DFT results

With rev-vdW-DF2, we obtain for MoCl4 adsorbed on Si-terminated Mo3Si(110) with 8.9 × 10¹⁴ atoms/cm² of predeposited Si (1.35 nm² cell) a shortest Mo-Si distance (adsorbate Mo, surface Si) of 2.54 Å, a minimum Mo-Mo bond length between adsorbate and surface of 2.90 Å, a shortest Cl-Si distance (adsorbate Cl, surface Si) of 2.17 Å and a length of the longest Mo-Cl bond within the adsorbed species of 2.64 Å.